Calculated properties

When SSbSiTe2 in No. 1 is calculated with HSE06+D3(BJ) (remark: doubtful: it includes the strain energy of another functional's geometry), the E_mix (ref. SiSbTe3 and SiSbS3, both R-3) is 15.50 meV atom⁻¹. When ordered SiSbTe1.5S1.5 in No. 1 is calculated with HSE06+D3(BJ) (remark: doubtful: it includes the strain energy of another functional's geometry), the E_mix (ref. SiSbTe3 and SiSbS3, both R-3) is 20.54 meV atom⁻¹.